We ran TASK on the near-interfacial Sn-on-In defect (H added) in Al2O3 (amorphous) on In2O3(001) (bixbyite) (0.9 Å past interface 1 into the bixbyite In2O3) (remark: one site in one model; one charge is only metastable; the passivant doesn't stay bonded at the defect; its depth differs with its charge; the same calculation in HSE06 missed its lab check) and found that its +2/+1 transition level above the VBM of bixbyite In2O3 is 4.75 eV.